SrLaCu2 (space group R3m) by r2SCAN+rVV10 -> La quadrupolar coupling magnitude 18.2 MHz, highest pure quadrupole resonance frequency of lanthanum 3.89 MHz
Hf2Fe2Si2C (space group C2/m) by r²SCAN -> single-crystal elastic constant C13 39.9 GPa
Cr2NiRh6 (space group Fmmm) by r2SCAN with spin–orbit coupling -> Cr orbital moment for magnetization along the b axis 0.005 μ_B, Cr orbital moment for magnetization along the a axis 0.017 μ_B, Ni orbital moment for magnetization along the a axis 0.040 μ_B
LaOsGe3 (space group I4mm) by r²SCAN -> Os quadrupolar coupling magnitude 79.6 MHz, highest pure quadrupole resonance frequency of osmium 39.8 MHz